Simulation summary

compound, case, theory, remark, vacuum level step across the film (positive-polarization side minus negative-polarization side) [eV]
"free-standing ZrO2 slab (parent phase: polar orthorhombic Pca21, orientation: (101), cation layers: 5)", "bulk polarization along c, pristine surfaces", HSE06 on r2SCAN+rVV10 geometries, not checked against measurements; it may have no barrier to the lower form; only metastable, -1.51
a free-standing (001) film of 6 cation layers cut from polar orthorhombic (Pca21) Hf0.5Zr0.5O2, "polar axis c, Hf and Zr in alternate planes, with 1 HF taken up on each face per 26 Å² cell, faces named by its polarization as cut", PBEsol on r2SCAN+rVV10 geometries, "not checked against measurements; the film left that phase as it relaxed, and what it became depends on the search; sensitive to the arrangement of H", -0.34
6-cation-layer free-standing (0001) slab of hexagonal wurtzite ZnO (P63mc), "2×2 periodicity, ion pairs adsorbed at 3 per 36 Å², OH⁻ on the positive side and H⁺ on the negative side", r2SCAN+rVV10, "not checked against measurements; unsure, as the film's gap is nearly or fully closed in r2SCAN+rVV10; sensitive to the arrangement of H", 2.04
"free-standing HfO2 slab (parent phase: polar orthorhombic Pca21, orientation: (001), cation layers: 6)", "polar axis [001], 1 HF added to each side of the 26 Å² surface cell, positive and negative refer to the as-cut polarization", PBEsol on r2SCAN+rVV10 geometries, "not checked against measurements; the film left that phase as it relaxed, and what it became depends on the search; sensitive to the arrangement of H", -0.23
a free-standing (0001) film of 2 cation layers cut from wurtzite (P63mc) AlN, "2×2 cell, with 3 × (OH⁻ added on the positive face and H⁺ added on the negative face) per 33 Å² cell", PBEsol on r2SCAN+rVV10 geometries, not checked against measurements; it may have no barrier to the lower form; sensitive to the arrangement of H; only metastable, 2.09